DFT results

[rev-vdW-DF2] Ta2Se (P4/nmm): density of states within about 0.4 eV of the Fermi level = 0.596 states/eV per atom